V_O near the a-Al2O3/a-InGaZnO4 interface, 1.2 angstroms inside the Al2O3 (amorphous) from interface 1 / TASK (remark: one site in one model; the defect moves or rebonds away from this site; includes a wider rearrangement of the stack; a lower structure may be missing; the same calculation in HSE06 missed its lab check) / thermodynamic transition level ε(+2/0) relative to the valence band maximum of amorphous InGaZnO4 2.41 eV
N substituting for O together with added F near the amorphous SiO2/amorphous InGaZnO4 interface (structural model 2), 1.5 angstroms inside the InGaZnO4 (amorphous) from interface 1 / TASK (remark: one site in one model; a metastable level in HSE06; the glass itself may hold the carrier; the defect moves or rebonds away from this site; includes a wider rearrangement of the stack; an unsure charge correction; its depth differs with its charge; the same calculation in HSE06 missed its lab check) / thermodynamic transition level ε(+3/+2) relative to the valence band maximum of amorphous InGaZnO4 0.84 eV